thermal-mode ALD Pt on Pt(111) (precursor: Pt(CH3)2(CO)2, co-reactant: (CH3)2NNH2), doses: 10 Pa for 2 s then 100 Pa for 10 s, with 5 s purges
functional: a mean-field microkinetic model on optB88-vdW//rev-vdW-DF2 (worse than guessing on published processes)
remark: this model missed its lab check; the model has no sink for the precursor's carbon, so any that stays limits growth; saturation is unsure, as dense layers rebuild the surface; no growth of Pt, with solid C favoured; that may be false, as this functional puts deposition too far uphill
net Pt growth per cycle at 100 °C: 0.00 atoms/nm²
net Pt growth per cycle at 200 °C: 0.00 atoms/nm²